Computed values

r²SCAN+rVV10 run on Fr₂Hg₃Po₂ in C2/m finished: Hg 5d partial density of states at the Fermi level per eV per Hg atom = 0.00, Po 6p partial density of states at the Fermi level per eV per Po atom = 0.012